Simulation summary

Formula & Symmetry & Method & Result \\
\hline
Ca$_2$GeSe$_4$ & Ama2, No. 40 & r2SCAN+rVV10 & elastic constant (C44) 20.3 GPa; elastic constant (C55) 15.6 GPa; elastic constant (C66) 14.1 GPa \\
Na4SiO4 & P-1 & DFT-r2SCAN & elastic constant (C11) 120 GPa; elastic constant (C12) 36.0 GPa; elastic constant (C13) 40.5 GPa; elastic constant (C22) 119 GPa; elastic constant (C23) 45.5 GPa; elastic constant (C33) 106 GPa \\
LaO & Fddd, No. 70 & r2SCAN+rVV10 & elastic constant (C11) 131 GPa; elastic constant (C12) 44.2 GPa; elastic constant (C13) 72.1 GPa; elastic constant (C22) 64.9 GPa; elastic constant (C23) 28.5 GPa; elastic constant (C33) 104 GPa \\
Al$_8$Ge & I4/mmm, No. 139 & DFT-r2SCAN & elastic constant (C11) 133 GPa; elastic constant (C12) 65.3 GPa; elastic constant (C13) 69.1 GPa; elastic constant (C33) 124 GPa; elastic constant (C44) 35.6 GPa; elastic constant (C66) 24.9 GPa \\
Ir$_3$Te$_2$Se$_4$ & C2/m, No. 12 & DFT-r2SCAN & elastic constant (C46) -6.2 GPa \\
Ag$_5$MgSc$_4$ & P4/mmm, No. 123 & DFT-r2SCAN & elastic constant (C11) 107 GPa; elastic constant (C12) 71.6 GPa; elastic constant (C13) 70.9 GPa; elastic constant (C33) 112 GPa; elastic constant (C44) 48.1 GPa; elastic constant (C66) 52.2 GPa \\
BaSeS2 & C2/c & r2SCAN+rVV10 & elastic constant (C46) 2.0 GPa \\
Y$_3$ONSe$_2$ & C2/m, No. 12 & DFT-r2SCAN & elastic constant (C11) 150 GPa; elastic constant (C12) 46.2 GPa; elastic constant (C13) 40.1 GPa; elastic constant (C22) 167 GPa; elastic constant (C23) 59.3 GPa; elastic constant (C33) 143 GPa \\
WPd4 & R-3m & DFT-r2SCAN & elastic constant (C11) 276 GPa; elastic constant (C12) 244 GPa; elastic constant (C13) 122 GPa; elastic constant (C33) 357 GPa; elastic constant (C44) 58.2 GPa; elastic constant (C14) -27.6 GPa \\
MgScO$_4$B & Pnma, No. 62 & DFT-r2SCAN & elastic constant (C11) 291 GPa; elastic constant (C12) 71.0 GPa; elastic constant (C13) 101 GPa; elastic constant (C22) 217 GPa; elastic constant (C23) 94.7 GPa; elastic constant (C33) 285 GPa \\
MnAsO$_4$·H$_2$O & C2/c, No. 15 & r2SCAN+U & elastic constant (C44) 34.4 GPa; elastic constant (C55) 45.5 GPa; elastic constant (C66) 36.9 GPa; elastic constant (C15) -25.8 GPa; elastic constant (C25) -6.7 GPa; elastic constant (C35) -17.5 GPa \\
YSc4S5 & Immm & DFT-r2SCAN & elastic constant (C44) 35.0 GPa; elastic constant (C55) 109 GPa; elastic constant (C66) 35.8 GPa \\
Mg8RhAu2 & C2/m & DFT-r2SCAN & elastic constant (C46) 1.9 GPa \\
PdYB$_4$ & I4/mmm, No. 139 & DFT-r2SCAN & elastic constant (C11) 374 GPa; elastic constant (C12) 104 GPa; elastic constant (C13) 81.1 GPa; elastic constant (C33) 440 GPa; elastic constant (C44) 89.1 GPa; elastic constant (C66) 114 GPa \\
ScAu2Sn & Fm-3m & DFT-r2SCAN & elastic constant (C11) 108 GPa; elastic constant (C12) 108 GPa; elastic constant (C44) 38.3 GPa \\
ScMg$_2$PN$_4$ & Pmn2$_1$, No. 31 & DFT-r2SCAN & elastic constant (C44) 76.3 GPa; elastic constant (C55) 97.5 GPa; elastic constant (C66) 78.2 GPa \\
Ta$_3$LiO$_8$ & C2/c, No. 15 & DFT-r2SCAN & elastic constant (C44) 73.5 GPa; elastic constant (C55) 77.9 GPa; elastic constant (C66) 66.5 GPa; elastic constant (C15) 9.7 GPa; elastic constant (C25) 9.2 GPa; elastic constant (C35) 10.6 GPa \\
Sc$_5$Sb$_4$S & I4/mmm, No. 139 & DFT-r2SCAN & elastic constant (C11) 125 GPa; elastic constant (C12) 64.9 GPa; elastic constant (C13) 27.2 GPa; elastic constant (C33) 170 GPa; elastic constant (C44) 32.6 GPa; elastic constant (C66) 71.2 GPa \\
IrRh$_9$Cr$_2$ & P4/mmm, No. 123 & DFT-r2SCAN & elastic constant (C11) 413 GPa; elastic constant (C12) 177 GPa; elastic constant (C13) 174 GPa; elastic constant (C33) 405 GPa; elastic constant (C44) 195 GPa; elastic constant (C66) 195 GPa \\
ordered MgGa$_{0.5}$Al$_{0.5}$ & C2/m, No. 12 & DFT-r2SCAN & elastic constant (C44) 32.1 GPa; elastic constant (C55) 28.9 GPa; elastic constant (C66) 33.2 GPa; elastic constant (C15) 6.4 GPa; elastic constant (C25) 3.3 GPa; elastic constant (C35) 1.9 GPa \\
TiO & P1, No. 1 & r2SCAN+U & elastic constant (C45) -2.6 GPa; elastic constant (C46) 1.3 GPa; elastic constant (C56) 3.9 GPa \\
MgZr2Ir2 & Immm & DFT-r2SCAN & elastic constant (C11) 221 GPa; elastic constant (C12) 106 GPa; elastic constant (C13) 128 GPa; elastic constant (C22) 318 GPa; elastic constant (C23) 95.5 GPa; elastic constant (C33) 232 GPa \\
NiCoGe$_2$ & Pmc2$_1$, No. 26 & DFT-r2SCAN & elastic constant (C11) 195 GPa; elastic constant (C12) 106 GPa; elastic constant (C13) 135 GPa; elastic constant (C22) 219 GPa; elastic constant (C23) 105 GPa; elastic constant (C33) 243 GPa \\
L12 Pt$_3$Hf & Pm$\bar{3}$m, No. 221 & DFT-r2SCAN & elastic constant (C11) 379 GPa; elastic constant (C12) 188 GPa; elastic constant (C44) 138 GPa \\
OsCuBa$_2$O$_6$ & I4/mmm, No. 139 & DFT-r2SCAN & elastic constant (C11) 244 GPa; elastic constant (C12) 66.9 GPa; elastic constant (C13) 96.8 GPa; elastic constant (C33) 130 GPa; elastic constant (C44) 63.5 GPa; elastic constant (C66) 31.8 GPa \\
La$_2$S$_3$O$_{12}$ & C2/c, No. 15 & DFT-r2SCAN & elastic constant (C46) -3.8 GPa \\
SnBiAg$_2$Te$_4$ & P2/m, No. 10 & r2SCAN+rVV10 & elastic constant (C44) 32.0 GPa; elastic constant (C55) 29.5 GPa; elastic constant (C66) 22.3 GPa; elastic constant (C15) -9.3 GPa; elastic constant (C25) 9.9 GPa; elastic constant (C35) -2.3 GPa \\
cubic Na$_3$PSe$_4$ & I$\bar{4}$3m, No. 217 & DFT-r2SCAN & elastic constant (C11) 40.8 GPa; elastic constant (C12) 14.6 GPa; elastic constant (C44) 3.8 GPa \\
Ag$_4$SiO$_4$ & P4$_2$/n, No. 86 & DFT-r2SCAN & elastic constant (C16) -1.6 GPa \\
CaZnSn2 & P4/mmm & DFT-r2SCAN & elastic constant (C11) 70.9 GPa; elastic constant (C12) 42.7 GPa; elastic constant (C13) 35.1 GPa; elastic constant (C33) 78.4 GPa; elastic constant (C44) 20.1 GPa; elastic constant (C66) 25.5 GPa \\
Al$_4$Sr$_3$O$_9$ & P$\bar{1}$, No. 2 & DFT-r2SCAN & elastic constant (C24) -7.9 GPa; elastic constant (C25) -11.7 GPa; elastic constant (C26) 3.5 GPa; elastic constant (C34) -6.1 GPa; elastic constant (C35) 7.6 GPa; elastic constant (C36) -5.8 GPa \\
C$_5$H$_6$N$_2$OS & P2$_1$/c, No. 14 & r2SCAN+rVV10 & elastic constant (C11) 19.8 GPa; elastic constant (C12) 10.3 GPa; elastic constant (C13) 21.4 GPa; elastic constant (C22) 36.3 GPa; elastic constant (C23) 10.8 GPa; elastic constant (C33) 35.0 GPa \\